Simulation summary

Formula	Space group	Theory	net magnetic moment μ [μB/atom]
LaMn4Am3O12	Pm	r2SCAN+U	0.10
Cr5Mn	Cmmm	r²SCAN	0.15
Fe4Co2SnSi	P-4m2	r²SCAN	1.50
Ru2WGa	Fm-3m	r²SCAN	0.15
Ti4V2Mo	R-3m	r²SCAN	0.00
Fr2NaHgF6	Fm-3m	r²SCAN	0.10
Y2ScMgC	P4/mmm	r²SCAN	0.07
Fr4FeSbCl12	P4/mmm	r2SCAN+U+rVV10	0.00
C20H22N2NiO10S2	P-1	r2SCAN+rVV10	0.04
Ti6Ni5Pd	C2/m	r²SCAN	0.00
UI2Cl	Cmcm	r2SCAN+rVV10	0.75
Sc6Co2Ag	Immm	r²SCAN	0.00
PuCI	C2/m	r2SCAN+rVV10	0.00
CuSeO4	P2_1/m	r²SCAN	0.00
Ca2EuAsCl3	P4/mmm	r2SCAN+rVV10	1.00
K3CeNp2S6	C2/m	r2SCAN+rVV10	0.75